| formula | space group | system | method | remark | result |
|---|---|---|---|---|---|
| V3Cr2Al2 | R-3m | (10-11) surface, 14.3 Å film | SOGGA | doubtful | average DOS within approximately ±0.2 eV of the Fermi level 0.898 states/eV per atom; spin polarization P close to the Fermi level 9.40 %; largest local spin magnetic moment μ_spin 3.103 μ_B |
| ScTi2PtN (100) | I4/mcm, no. 140 | 8.5 Å thick layer | PBEsol | - | average DOS within approximately ±0.2 eV of the Fermi level 0.722 states/eV per atom |
| KSmS2 | R-3m, no. 166 | - | r2SCAN | - | average DOS within approximately ±0.2 eV of the Fermi level 1.291 states/eV per atom; mean magnitude of the group velocity on the Fermi surface 0.385 10⁵ m/s; spin polarization P close to the Fermi level 100 %; largest local spin magnetic moment μ_spin 5.003 μ_B |
| SrPdZnGe2 | I-4m2 | - | r2SCAN | - | average DOS within approximately ±0.2 eV of the Fermi level 0.320 states/eV per atom |
| TiTa2Mo | Immm, no. 71 | - | HISS+SOC | - | average DOS within approximately ±0.2 eV of the Fermi level 0.808 states/eV per atom; mean magnitude of the group velocity on the Fermi surface 4.362 10⁵ m/s |
| BaSr2Ca3 | P4/mmm | (110) surface, 6.5 Å film | r2SCAN+SOC | - | average DOS within approximately ±0.2 eV of the Fermi level 1.475 states/eV per atom |
| Y3ScAg2 (110) | P4/mmm, no. 123 | 10.0 Å thick layer | HSE03 | - | average DOS within approximately ±0.2 eV of the Fermi level 0.876 states/eV per atom |
| Ca6Pd2Ge | P-62m | (10-10) surface, 20.1 Å film | optB88-vdW | - | average DOS within approximately ±0.2 eV of the Fermi level 0.780 states/eV per atom |